Compound & System & Theory & Remark & Transition level above valence band of amorphous In2O3 (0/-1) [eV] \\
\hline
interstitial O near the interface of amorphous HfO2 on amorphous In2O3 & 1.1 Å into the amorphous In2O3 from interface 2, bonded to 2 In + 1 O at charge +2, bonded to 1 Hf + 3 In at charge -2 & DFT (r2SCAN) & one site in one model; one charge is only metastable; the glass itself may hold the carrier; includes a wider rearrangement of the stack; the defect moves or rebonds away from this site; not converged with the cell's size; the same calculation in HSE06 missed its lab check & 1.37 \\